Calculated properties

double perovskite Ba2MgUO6 / HSE / calculated band gap Eg 3.94 eV
MnFeCo2 [P4/mmm] / r²SCAN / maximum local magnetic moment 3.12 Bohr magnetons / net magnetization 2.30 T / unsigned degree of spin polarisation at EF 46 % / energy gain of the FM state over the most stable alternative spin configuration 191 meV per magnetic atom